- Σ67 (337)[1-10] symmetric tilt grain boundary in fcc Al: DFT (r2SCAN) (remark: a lower structure may exist) shortest Al-Al distance 2.62 Å
- Σ11 (441)/(-2-25)[1-10] asymmetric tilt grain boundary in CsCl-type RuAl: DFT (r2SCAN) shortest Al-Al distance 2.45 Å, shortest Al-Ru distance 2.32 Å, shortest Ru-Ru distance 2.67 Å
- RhAl (CsCl structure) Σ3 (22-1)/(001)[1-10] ATGB: DFT (r2SCAN) shortest Al-Al distance 2.73 Å, shortest Al-Rh distance 2.44 Å, shortest Rh-Rh distance 2.78 Å